Simulation summary

At the DFT-r2SCAN level, Au8Ca3Si3 (C2/m) (remark: metallic, and in good metals electrons carry most of the heat) shows a B/G ratio of 2.99, a vl of 3.45 km/s, a shear wave velocity of 1.66 km/s, a Debye-averaged speed of sound of 1.87 km/s, a θ_Debye of 207 K and a minimal lattice thermal conductivity (k_min) of 0.52 W/mK. At the DFT-r2SCAN level, BeNa2GeO4 (P21/c) shows a B/G ratio of 1.75, a vl of 6.52 km/s, a shear wave velocity of 3.71 km/s, a Debye-averaged speed of sound of 4.13 km/s, a θ_Debye of 546 K and a minimal lattice thermal conductivity (k_min) of 1.5 W/mK. According to DFT-r2SCAN, GaCu2Ni9 (P4/mmm) (remark: metallic, and in good metals electrons carry most of the heat) has a B/G ratio of 2.44, a vl of 5.84 km/s, a shear wave velocity of 3.01 km/s, a Debye-averaged speed of sound of 3.37 km/s, a θ_Debye of 453 K and a minimal lattice thermal conductivity (k_min) of 1.3 W/mK. At the DFT-r2SCAN level, Ba2GaSbO6 (Fm-3m) shows a B/G ratio of 1.76, a vl of 6.25 km/s, a shear wave velocity of 3.55 km/s, a Debye-averaged speed of sound of 3.95 km/s, a θ_Debye of 499 K and a minimal lattice thermal conductivity (k_min) of 1.3 W/mK. According to DFT-r2SCAN, Sc2RhPt3Si4 (P-4m2) (remark: metallic, and in good metals electrons carry most of the heat) has a B/G ratio of 3.04, a vl of 5.28 km/s, a shear wave velocity of 2.53 km/s, a Debye-averaged speed of sound of 2.84 km/s, a θ_Debye of 336 K and a minimal lattice thermal conductivity (k_min) of 0.91 W/mK. At the DFT-r2SCAN level, ordered Hf0.75Zr0.25O2 (P1) shows a B/G ratio of 1.89, a vl of 6.31 km/s, a shear wave velocity of 3.52 km/s, a Debye-averaged speed of sound of 3.92 km/s, a θ_Debye of 521 K and a minimal lattice thermal conductivity (k_min) of 1.5 W/mK. According to DFT-r2SCAN, InAuY2 (P4/mmm) (remark: metallic, and in good metals electrons carry most of the heat) has a B/G ratio of 2.23, a vl of 3.81 km/s, a shear wave velocity of 2.02 km/s, a Debye-averaged speed of sound of 2.26 km/s, a θ_Debye of 230 K and a minimal lattice thermal conductivity (k_min) of 0.51 W/mK. At the DFT-r2SCAN level, CrVNb (Imma) (remark: metallic, and in good metals electrons carry most of the heat) shows a B/G ratio of 2.43, a vl of 6.43 km/s, a shear wave velocity of 3.32 km/s, a Debye-averaged speed of sound of 3.71 km/s, a θ_Debye of 454 K and a minimal lattice thermal conductivity (k_min) of 1.2 W/mK. According to DFT-r2SCAN, ordered YMg0.8Zn0.2 (P4/mmm) (remark: metallic, and in good metals electrons carry most of the heat) has a B/G ratio of 1.67, a vl of 4.74 km/s, a shear wave velocity of 2.74 km/s, a Debye-averaged speed of sound of 3.04 km/s, a θ_Debye of 303 K and a minimal lattice thermal conductivity (k_min) of 0.64 W/mK. According to DFT-r2SCAN, Mg6CaBa5 (Immm) (remark: metallic, and in good metals electrons carry most of the heat) has a B/G ratio of 1.72, a vl of 3.22 km/s, a shear wave velocity of 1.84 km/s, a Debye-averaged speed of sound of 2.05 km/s, a θ_Debye of 178 K and a minimal lattice thermal conductivity (k_min) of 0.33 W/mK. According to DFT-r2SCAN, Hf4Ru5In (P4/mmm) (remark: metallic, and in good metals electrons carry most of the heat) has a B/G ratio of 1.95, a vl of 5.10 km/s, a shear wave velocity of 2.81 km/s, a Debye-averaged speed of sound of 3.14 km/s, a θ_Debye of 365 K and a minimal lattice thermal conductivity (k_min) of 0.91 W/mK. At the DFT-r2SCAN level, La2Sb2O7 (P1) shows a B/G ratio of 1.78, a vl of 5.23 km/s, a shear wave velocity of 2.97 km/s, a Debye-averaged speed of sound of 3.30 km/s, a θ_Debye of 397 K and a minimal lattice thermal conductivity (k_min) of 1.0 W/mK. At the DFT-r2SCAN level, LaHfIr2Al (I-4m2) (remark: metallic, and in good metals electrons carry most of the heat) shows a B/G ratio of 8.08, a vl of 3.69 km/s, a shear wave velocity of 1.20 km/s, a Debye-averaged speed of sound of 1.37 km/s, a θ_Debye of 149 K and a minimal lattice thermal conductivity (k_min) of 0.45 W/mK. According to DFT-r2SCAN, PdIrZr3 (Cmcm) (remark: metallic, and in good metals electrons carry most of the heat) has a B/G ratio of 3.96, a vl of 4.48 km/s, a shear wave velocity of 1.95 km/s, a Debye-averaged speed of sound of 2.20 km/s, a θ_Debye of 245 K and a minimal lattice thermal conductivity (k_min) of 0.65 W/mK. At the r2SCAN+rVV10 level, CrSnSe3 (P21/m) (remark: metallic, and in good metals electrons carry most of the heat) shows a B/G ratio of 1.85, a vl of 3.42 km/s, a shear wave velocity of 1.92 km/s, a Debye-averaged speed of sound of 2.13 km/s, a θ_Debye of 222 K and a minimal lattice thermal conductivity (k_min) of 0.49 W/mK. At the r2SCAN+rVV10 level, C2H6BaN8O4 (C2/c) shows a B/G ratio of 2.28, a vl of 4.71 km/s, a shear wave velocity of 2.48 km/s, a Debye-averaged speed of sound of 2.77 km/s, a θ_Debye of 384 K and a minimal lattice thermal conductivity (k_min) of 1.2 W/mK. According to DFT-r2SCAN, GaAg2Sr6 (Fmmm) (remark: metallic, and in good metals electrons carry most of the heat) has a B/G ratio of 1.55, a vl of 3.14 km/s, a shear wave velocity of 1.85 km/s, a Debye-averaged speed of sound of 2.05 km/s, a θ_Debye of 182 K and a minimal lattice thermal conductivity (k_min) of 0.34 W/mK. At the DFT-r2SCAN level, PdSr4 (Pm-3m) (remark: metallic, and in good metals electrons carry most of the heat) shows a B/G ratio of 1.68, a vl of 3.30 km/s, a shear wave velocity of 1.90 km/s, a Debye-averaged speed of sound of 2.11 km/s, a θ_Debye of 176 K and a minimal lattice thermal conductivity (k_min) of 0.31 W/mK. At the DFT-r2SCAN level, orthorhombic FeB4 (remark: metallic, and in good metals electrons carry most of the heat) shows a B/G ratio of 1.38, a vl of 11.0 km/s, a shear wave velocity of 6.66 km/s, a Debye-averaged speed of sound of 7.36 km/s, a θ_Debye of 1140 K and a minimal lattice thermal conductivity (k_min) of 3.7 W/mK. At the DFT-r2SCAN level, Y2MgGa2 (P4/mbm) (remark: metallic, and in good metals electrons carry most of the heat) shows a B/G ratio of 1.47, a vl of 5.12 km/s, a shear wave velocity of 3.05 km/s, a Debye-averaged speed of sound of 3.38 km/s, a θ_Debye of 352 K and a minimal lattice thermal conductivity (k_min) of 0.77 W/mK. According to DFT-r2SCAN, Zn3Ag2Ca2 (C2/m) (remark: metallic, and in good metals electrons carry most of the heat) has a B/G ratio of 2.47, a vl of 3.89 km/s, a shear wave velocity of 2.00 km/s, a Debye-averaged speed of sound of 2.23 km/s, a θ_Debye of 243 K and a minimal lattice thermal conductivity (k_min) of 0.58 W/mK. According to DFT-r2SCAN, NaCuI3O9 (P-1) has a B/G ratio of 1.90, a vl of 3.23 km/s, a shear wave velocity of 1.80 km/s, a Debye-averaged speed of sound of 2.00 km/s, a θ_Debye of 242 K and a minimal lattice thermal conductivity (k_min) of 0.63 W/mK. At the DFT-r2SCAN level, BiZnMg14 (Amm2) (remark: metallic, and in good metals electrons carry most of the heat) shows a B/G ratio of 2.29, a vl of 4.80 km/s, a shear wave velocity of 2.52 km/s, a Debye-averaged speed of sound of 2.82 km/s, a θ_Debye of 297 K and a minimal lattice thermal conductivity (k_min) of 0.69 W/mK. At the DFT-r2SCAN level, CuFeHf4P2 (Pm) (remark: metallic, and in good metals electrons carry most of the heat) shows a B/G ratio of 1.68, a vl of 5.01 km/s, a shear wave velocity of 2.89 km/s, a Debye-averaged speed of sound of 3.21 km/s, a θ_Debye of 376 K and a minimal lattice thermal conductivity (k_min) of 0.93 W/mK. According to DFT-r2SCAN, BiPd14Mg (P4/mmm) (remark: metallic, and in good metals electrons carry most of the heat) has a B/G ratio of 4.05, a vl of 4.35 km/s, a shear wave velocity of 1.87 km/s, a Debye-averaged speed of sound of 2.12 km/s, a θ_Debye of 253 K and a minimal lattice thermal conductivity (k_min) of 0.72 W/mK. According to DFT-r2SCAN, Co3ScSi7 (R-3c) (remark: metallic, and in good metals electrons carry most of the heat) has a B/G ratio of 1.37, a vl of 8.31 km/s, a shear wave velocity of 5.05 km/s, a Debye-averaged speed of sound of 5.58 km/s, a θ_Debye of 712 K and a minimal lattice thermal conductivity (k_min) of 1.9 W/mK. At the DFT-r2SCAN level, Ca6Zn5Al (Cmmm) (remark: metallic, and in good metals electrons carry most of the heat) shows a B/G ratio of 1.54, a vl of 4.54 km/s, a shear wave velocity of 2.68 km/s, a Debye-averaged speed of sound of 2.97 km/s, a θ_Debye of 304 K and a minimal lattice thermal conductivity (k_min) of 0.65 W/mK. According to r2SCAN+rVV10, PdRhSr6 (Amm2) (remark: metallic, and in good metals electrons carry most of the heat) has a B/G ratio of 1.80, a vl of 2.98 km/s, a shear wave velocity of 1.68 km/s, a Debye-averaged speed of sound of 1.87 km/s, a θ_Debye of 166 K and a minimal lattice thermal conductivity (k_min) of 0.31 W/mK. At the DFT-r2SCAN level, RuCaF5 (P21/c) shows a B/G ratio of 2.12, a vl of 4.75 km/s, a shear wave velocity of 2.56 km/s, a Debye-averaged speed of sound of 2.85 km/s, a θ_Debye of 348 K and a minimal lattice thermal conductivity (k_min) of 0.92 W/mK. At the DFT-r2SCAN level, smithsonite (ZnCO3) shows a B/G ratio of 2.34, a vl of 6.91 km/s, a shear wave velocity of 3.61 km/s, a Debye-averaged speed of sound of 4.03 km/s, a θ_Debye of 570 K and a minimal lattice thermal conductivity (k_min) of 1.8 W/mK. According to DFT-r2SCAN, ZnRh2Mg3Y3 (P-62m) (remark: metallic, and in good metals electrons carry most of the heat) has a B/G ratio of 2.76, a vl of 4.58 km/s, a shear wave velocity of 2.26 km/s, a Debye-averaged speed of sound of 2.54 km/s, a θ_Debye of 274 K and a minimal lattice thermal conductivity (k_min) of 0.66 W/mK. According to DFT-r2SCAN, Tutton salt Tl2Zn(SO4)2·6H2O has a B/G ratio of 3.01, a vl of 3.29 km/s, a shear wave velocity of 1.58 km/s, a Debye-averaged speed of sound of 1.78 km/s, a θ_Debye of 239 K and a minimal lattice thermal conductivity (k_min) of 0.73 W/mK.